Computed values

With r2SCAN+rVV10, we obtain for TlFeSe2 (C2/m) a heat of formation of -0.46 eV atom⁻¹. With r2SCAN+rVV10, we obtain for monoclinic YCs₄I₇ (C2/m) a heat of formation of -1.71 eV atom⁻¹. Calculations on monoclinic Zn₃CoZr (P2₁/m) with r²SCAN yield a heat of formation of -0.17 eV atom⁻¹. With r²SCAN, we obtain for Y4Sn2Ge (C2/m) a heat of formation of -0.83 eV atom⁻¹. Calculations on trigonal PdRh₂ (P3̄m1) with r²SCAN yield a heat of formation of 0.06 eV atom⁻¹. Calculations on monoclinic Al₃Rh₂Y₂ (C2/m) with r²SCAN yield a heat of formation of -0.90 eV atom⁻¹. With r²SCAN, we obtain for monoclinic Sr₂SiF₈ (C2/m) a heat of formation of -3.89 eV atom⁻¹. With r²SCAN, we obtain for monoclinic SnPd₂Y₂ (C2/c) a heat of formation of -0.94 eV atom⁻¹.